First-principles data

- F-terminated α-Al2O3(0001) (10.2 F/nm²), ligand transfer F* + Al(CH3)3 → CH3* + AlF(CH3)2, which hands CH3 to a top Al atom (originally bonded to 2 O and 2 F; already with 1 CH3 in place of as many F), 1.37 nm² slab cell: rev-vdW-DF2//r2SCAN+rVV10 (remark: not checked against measurements; the ligand ends on another atom; the starting surface has a lower form) reaction energy from the most strongly bound state found to the separated products 1.67 eV
- an O vacancy with added N near the interface of amorphous Hf0.5Zr0.5O2 on amorphous SiO2, 1.2 Å into the amorphous Hf0.5Zr0.5O2 from interface 1: DFT-r2SCAN (remark: one site in one model; the defect moves or rebonds away from this site; includes a wider rearrangement of the stack; not checked against measurements) binding energy of N relative to a free N atom (positive if bound), charge state +1 before and after binding 4.13 eV
- 3C-SiC [F-43m], Al on Si's site next to interstitial H, 3C polytype, charge 0, Cs symmetry, local vibrational mode: the 2nd highest of 3, a bend or wag of H across its bond to C: RPBE at r2SCAN's lattice mode frequency (harmonic) 1449 cm^-1
- (0001)-oriented β-Si3N4 with 6.0 NH2 and 6.0 NH surface species per nm², band of the symmetric C-H stretch of CH3 bonded to C (one mode per cell) at the reacting site after the step N-H* + Si(nPr)(OMe)3 → N-Si(nPr)(OMe)2* + MeOH, 1.5 nm² per periodic cell: r2SCAN+rVV10 (remark: such values missed their lab check in r2SCAN+rVV10; the product may have lower forms) harmonic normal-mode frequency 3001 cm^-1, anharmonic wavenumber ν̃_anh (Morse approximation) 2871 cm^-1, harmonic frequency with H replaced by D 2156 cm^-1
- Co [P63/mmc], [0001] step on the (10-10) surface, (3-1-20) vicinal slab, no reconstruction, step height 1 layer, terrace width 6.1 Å, short first interlayer spacing on the terrace, lowest-energy step-edge termination (PBEsol), minimum coordination number 7 at Co, mean for Co sites of coordination number 11 within 2.92 Å: DFT-PBEsol displacement u⊥ from the bulk lattice site (normal to the vicinal plane, positive outwards) 0.04 Å, average change from bulk in the lengths of bonds to neighboring atoms -0.3 %, occupied d-band center relative to the Fermi level -2.21 eV, local magnetic moment 1.60 Bohr magnetons
- zinc-blende GaAs [F-43m], Ga on As's site next to Zn on Ga's site, charge -1: DFT-r2SCAN (remark: such values missed their lab check, which had only other elements; one k-point can split like atoms by about 0.3 eV) initial-state Ga 2p core-level shift ΔEB with respect to the perfect crystal for the atom at 1.5 Å from the defect centre -1.03 eV, Ga 2p ΔBE (initial state, defective minus perfect crystal, 3-atom average at 3.1 Å from the defect center) -0.82 eV, Ga 2p ΔBE (initial state, defective minus perfect crystal, 2-atom average at 4.2 Å from the defect center) -0.26 eV, Ga 2p ΔBE (initial state, defective minus perfect crystal, 3-atom average at 5.0 Å from the defect center) -0.12 eV
- amorphous phase of In-Ga-Zn-O with 4:1:1 cation stoichiometry, H atom (neighbours Zn at 1.75 Å (which has 4 O), Ga at 1.80 Å (4 O), In at 2.40 Å (4 O); nearest O at 2.52 and 2.55 Å) at an O vacancy with one H 3.5 Å away (charge 0; as H on metal; the missing O was bonded to 2 In, 1 Ga and 1 Zn; the metals nearest to the vacant site are Zn at 1.9 Å, In at 1.9 Å, Zn at 2.7 Å, In at 2.7 Å and In at 3.5 Å): HSE06 on r2SCAN geometries (remark: not checked against measurements; a learned potential made the glass; it may ionize in a larger cell; this form is never the stable one in HSE06) isotropic hyperfine coupling a_iso(¹H) 33 MHz, ¹H hyperfine interaction along the principal axis of weakest coupling 31.2 MHz, ¹H HFCC (intermediate-magnitude principal component) 31.5 MHz, largest-magnitude principal value of the ¹H hyperfine tensor 36.4 MHz
- ordered InAs0.25P0.75 [P-43m], Ni interstitial (Ni_i), alloy with an ordered atomic arrangement: DFT-HSE06 (remark: a lower state may be missing; less sure for a partly filled d or f shell; this method missed its lab check) donor level (+/0) above Ev 1.00 eV, donor ionization energy (+/0) 0.15 eV
- a-Ga-Zn-O (cation ratio Ga:Zn = 5:1), Ga atom (bonded to 5 O at 1.84 to 2.12 Å), pristine structure from quench run 5: DFT-r2SCAN (remark: such values missed their lab check; a learned potential made the glass) NQCC C_Q for Ga-71 -23.5 MHz, electric-field-gradient (EFG) asymmetry η 0.81
- VSi2 [P6222], interstitial S (S_i) diffusion, kick-out path with S replacing Si, parallel to [001], the direction of lowest diffusivity: r2SCAN+rVV10 + harmonic transition-state theory on rescaled r2SCAN geometries and vibrations (remark: not checked against measurements; an unconverged hop may be higher; most of the impurity would be trapped at vacancies, so a measured diffusivity would be lower; reaching this path from the most stable site may cost more) log₁₀ D (D in m²/s) at 100 °C -18.6, log₁₀ D (D in m²/s) at 400 °C -13.1, log₁₀ D (D in m²/s) at 800 °C -10.5, activation energy for diffusion from the Arrhenius slope at 400 °C 0.91 eV, log10 D0 (D0 in m²/s, T = 400 °C) -6.2
- polar orthorhombic (Pca21) Hf0.75Zr0.25O2 with Ba on 3.12% of the cation sites and compensating vacancies on 1.56% of the O sites, stress-free, one SQS (Hf23Zr8BaO63), homogeneous switching, polar layers become spacers and spacers become polar: r2SCAN+rVV10 mean distance moved by the anions relative to the cations 0.535 Å, Z* of an anion averaged over its travel -1.95 e
- gaseous TiCl3(Me-amd), name: trichloro(N,N'-dimethylacetamidinato)titanium: r2SCAN-D4//ωB97X-D3(BJ) (remark: not checked against measurements) vertical ionization potential 8.44 eV, adiabatic IE 7.93 eV, E(neutral) − E(anion) with both at the neutral equilibrium geometry 1.26 eV, adiabatic electron affinity 1.73 eV, vertical electron detachment energy of the anion 2.12 eV
- GaN(10-10) passivated with one NH2 group on every outermost Ga and one H atom on every outermost N, band of the symmetric C-H stretch of CH3 bonded to Si (3 modes per cell) at the reacting site after the step N-H* + SiMe3(NMe2) → N-SiMe3* + HNMe2, 1.0 nm² per periodic cell: DFT-PBEsol (remark: another conformer than in r2SCAN+rVV10; the product may have lower forms) average length of the bonds undergoing the stretching vibration 1.105 Å
- [TeO2(C2H4NO2)2(OH)]⁻ dissolved in water, distorted octahedral, singlet, ligand bound by 2 amine N and 1 carboxyl O; ligand, in any protonation state: glycinate: ωB97M-V/SMD//B3LYP-D4 with no outer waters Wiberg bond order of the Te–O(carboxyl) bond 0.37, lowest Te–N_amine Wiberg bond index 0.38, max WBI(Te–N_amine) to the ligand 0.40, lowest Wiberg bond index (WBI) among the tellurium–oxo bonds 0.93, maximum tellurium–oxo bond order (Wiberg) 0.96, Wiberg index for the tellurium–hydroxide bond 0.57
- SiH2I* scission to SiH2* + I* on Si-terminated ZrSi2 (021) (axis convention c < a < b): harmonic transition-state theory on r2SCAN+rVV10//rev-vdW-DF2 (remark: the same calculation in rev-vdW-DF2 missed its lab check on barriers; a pose with a barely broken bond is lower) log10(k1/s⁻¹), forward step, T = 200 °C 11.1, log10(k1/s⁻¹), forward step, T = 300 °C 11.5, log10(k1/s⁻¹), forward step, T = 400 °C 11.8
- 2H-MoS2 (P63/mmc) with 6.25% of the S atoms replaced by Sb (2.3×10²¹ cm⁻³), bulk layered host at its undoped r2SCAN+rVV10 lattice constants, regularly spaced neutral dopants, without spin-orbit effects: LAK on r2SCAN+rVV10 geometries (remark: not checked against measurements; its carriers are neither clearly free nor bound) proportion of the CBM wavefunction residing on Sb 3.1 %, Ec(minority spin) − Ec(majority spin) 0.035 eV
- a-In-Ga-O (cation ratio In:Ga = 1:5), O atom (bonded to 1 In and 2 Ga at 1.85 to 2.02 Å), pristine structure from quench run 8: HSE06 on r2SCAN geometries (remark: such values missed their lab check; a learned potential made the glass) oxygen-17 quadrupolar coupling C_Q 5.63 MHz
- gaseous TeH(SiMe3), name: hydrido(trimethylsilyl)tellurium: binary-encounter-Bethe (BEB) theory on G0W0 levels//ωB97X-D3(BJ) (remark: not checked against measurements) electron-impact TICS at 70 eV 19.4 Å², electron-impact TICS at 100 eV 18.1 Å², electron-impact TICS at 200 eV 13.5 Å², electron-impact TICS at 500 eV 7.56 Å², electron-impact TICS at 1000 eV 4.50 Å²
- Pt [Fm-3m], [11-2]-oriented open step edge on the (111) face, no reconstruction, monolayer-high: r2SCAN+rVV10 on rescaled PBEsol geometries (remark: this method missed its lab check; run without spin, though a magnetic state lies lower) ratio of this step's formation energy per length to that of the close-packed B-type step with a triangular microfacet 1.51, formation energy per unit step length extrapolated to the non-interacting step limit from terrace widths between 5.5 and 13.8 Å 128.2 meV/Å
- the gas-phase protolysis GeH2(NH2)2 + NH3 → GeH(NH2)3 + H2: ωB97X-D3(BJ) d(Ge–N) of the new bond in the first product 1.83 Å, BO_Mayer(Ge–N) of the new bond in product 1 1.08, Hirshfeld partial charge on the Ge atom of the first product 0.47 e, length of the hydrogen–hydrogen bond formed in the second reaction product 0.76 Å, Mayer BO (new H-H bond, product 2) 1.00
- amorphous Ga-Zn oxide (Ga:Zn = 2:1), O atom (of a hydroxyl; neighbours Zn at 1.89 Å (which has 4 O), Zn at 1.89 Å (4 O); H at 0.992 Å; 0.99 Å from the defect) at interstitial H (charge +1; as a hydroxyl; nearest metals Zn at 2.3 Å, Ga at 2.4 Å, Zn at 2.5 Å, Ga at 2.7 Å and Ga at 3.2 Å), 1 eV broadening, energy scale calibrated to ZnO's measured peak: LAK with a full core hole on r2SCAN geometries (remark: not checked against measurements; a learned potential made the glass; includes a lasting rearrangement of the glass) maximum cross-section σ_max of the 1st of 3 O K-edge absorption peaks 1.28 Mb, O K-edge absorption cross section at the 2nd of 3 peaks 0.84 Mb, O K-edge XANES peak cross-section (peak 3 of 3) 0.49 Mb
- gaseous MoClBr2, name: dibromochloromolybdenum: G0W0@ωB97X-D3(BJ)//ωB97X-D3(BJ) (remark: not checked against measurements) EB of occupied level 7 (numbered from the HOMO, degenerate levels grouped) 12.2 eV, EB of occupied level 8 (numbered from the HOMO, degenerate levels grouped) 12.3 eV, EB of occupied level 9 (numbered from the HOMO, degenerate levels grouped) 12.8 eV, EB of occupied level 10 (numbered from the HOMO, degenerate levels grouped) 12.9 eV, EB of occupied level 11 (numbered from the HOMO, degenerate levels grouped) 13.0 eV, EB of occupied level 12 (numbered from the HOMO, degenerate levels grouped) 13.2 eV
- amorphous phase of In-Ga-Zn-O with 3:1:1 cation stoichiometry, Ga atom (neighbours O at 1.83, 1.84, 1.92 and 2.01 Å; H at 1.79 Å; nearest metal Ga at 2.99 Å; 1.79 Å from the defect) at an O vacancy with one H 2.1 Å away (charge -1; as H on metal; the missing O was bonded to 1 In and 3 Zn; the metals nearest to the vacant site are Zn at 1.6 Å, Zn at 1.9 Å, In at 2.0 Å, Zn at 2.7 Å and Zn at 3.3 Å): LAK ΔSCF on r2SCAN geometries (remark: not checked against measurements; a learned potential made the glass; it may ionize in a larger cell; metals trap two of the electrons, and in HSE06 such forms are almost never as stable as charge +1; without the cell's charged background, about 0.2 eV higher per unit of positive charge) Ga 2p core-level binding energy shift relative to the Ga average in the defect-free film -0.30 eV
- monoclinic ZrO2 [P21/c], Hf on Zr's site next to interstitial O, charge +2, atom: O with 2 O at 1.47 to 1.50 Å and 2 Zr at 2.29 to 2.60 Å, part of the defect: r2SCAN ΔSCF (remark: such values missed their lab check; less sure, as charge may have moved towards the hole) O 1s BE shift referenced to the mean over O sites in the pristine host 5.61 eV, final-state relaxation contribution to the O 1s BE shift from the perfect-lattice O site average -0.40 eV
- a-In-Ga-O (cation ratio In:Ga = 1:1), Ga atom (bonded to 5 O; 3.72 Å from the defect) at an O vacancy holding two H (charge +2; as one H on metal and a hydroxyl; the missing O was bonded to 2 In and 2 Ga; nearest metals Ga at 2.0 Å, In at 2.3 Å, Ga at 2.3 Å, In at 3.0 Å and In at 3.3 Å): DFT-r2SCAN (remark: such values missed their lab check; a learned potential made the glass; the sign means little, as η is near 1) NQCC C_Q for Ga-71 -6.6 MHz, electric-field-gradient (EFG) asymmetry η 0.91
- amorphous phase of In-Ga-Zn-O with 1:2:1 cation stoichiometry, Ga atom (neighbours O at 1.82, 1.82, 1.85 and 1.86 Å; nearest metal Zn at 2.89 Å), pristine structure from quench run 8: HSE06 ΔSCF on r2SCAN geometries (remark: not checked against measurements; a learned potential made the glass) Ga 2p core-level binding energy shift relative to the Ga average in the defect-free film -0.23 eV
- MgF2(110), reaction Mg* + 2 F* + en(g) → Mg vacancy + MgF2(en)(g) (en = ethylenediamine) at a top Mg atom (originally bonded to 5 F), 1.58 nm² cell: RPBE//r2SCAN+rVV10 (remark: not checked against measurements) energy change of the overall reaction per etched atom 2.71 eV
- superlattice of alternating (100) layers of anatase TiO2 and SiO2, 2 and 1 cation planes in turn, stress-free, space group P1, the ideal anatase cell's axes, single domain at 0 K and fixed strain: DFT (LDA) (remark: the same calculation in r2SCAN+rVV10 missed its lab check) orientationally averaged static dielectric constant 26.1, total (electronic + ionic) out-of-plane dielectric constant 26.1, static dielectric constant along a 26.1, zero-frequency dielectric constant for E ∥ b 31.8, c-axis static κ 20.5
- amorphous phase of In-Ga-Zn-O with 5:1:6 cation stoichiometry, O atom (bonded to 1 In and 4 Zn; to 2 In and 2 Zn without the defect; 3.71 Å from the defect) at interstitial H (charge -1; as a hydroxyl; nearest metals Zn at 2.2 Å, Zn at 2.4 Å, In at 2.5 Å, Zn at 2.7 Å and In at 2.7 Å): DFT-r2SCAN (remark: not checked against measurements; a learned potential made the glass; it may ionize in a larger cell; metals trap two of the electrons, and in HSE06 such forms are almost never as stable as charge +1; without the cell's charged background, about 0.2 eV higher per unit of positive charge; with the core hole its sign may differ) initial-state chemical shift of the O 1s binding energy from its mean in the defect-free film -0.01 eV, initial-state chemical shift of the O 1s XPS binding energy from the same atom's defect-free value -0.28 eV
- monoclinic HfO2 [P21/c], Zr on Hf's site next to Zr on Hf's site, charge -1, spin 1/2, about C1 symmetry, nucleus: Zr with 7 O at 2.09 to 2.30 Å, part of the defect and with the most spin: r2SCAN on HSE06 geometries site spin magnetisation (Voronoi-cell integration) 0.295 electrons
- ordered Ga0.5Al0.5Sb [P-4m2], Co interstitial (Co_i), alloy with an ordered atomic arrangement: r2SCAN+rVV10 with HSE06 band edges (remark: a lower state may be missing; a further charge may be stable) most positive stable charge state 1 e, lowest value of q among the stable charge states 0.00 e
- amorphous In-Zn oxide (In:Zn = 5:1), O atom (bonded to 3 In; 3.11 Å from the defect) at interstitial H (charge +1; as a hydroxyl; nearest metals In at 2.6 Å, In at 2.7 Å, In at 2.7 Å, In at 2.8 Å and In at 2.8 Å): HSE06 on r2SCAN geometries (remark: such values missed their lab check; a learned potential made the glass) oxygen-17 quadrupolar coupling C_Q 5.43 MHz